Ir3Si4 (Pnma): calculated and measured properties

Density. Calculations give 11.27 g/cm³ with r2SCAN meta-GGA. Experiment gives 11.36 g/cm³ (Rh3Si4 type, powder, X-ray density).